DFT results

Within RPBE, FeCoNi (Imm2) is found to have a DOS within ~0.2 eV of EF of 1.098 states/eV per atom, a mean Fermi velocity ⟨vF⟩ of 2.564 10⁵ m/s, a spin polarization near the Fermi level of -71.73 % and a largest atomic spin magnetic moment of 2.612 Bohr magnetons.